amorphous InGaZnO4 (cooled at 3 K/ps), Zn atom (bonded to 4 O; 2.54 Å from the defect) at interstitial H (charge +1; as a hydroxyl; nearest metals Zn at 2.5 Å, In at 2.6 Å, Ga at 2.9 Å, Zn at 2.9 Å and Zn at 3.1 Å) | LAK on r2SCAN geometries (remark: such values missed their lab check; a learned potential made the glass; includes a lasting rearrangement of the glass) | quadrupole coupling C_Q of ⁶⁷Zn 27.3 MHz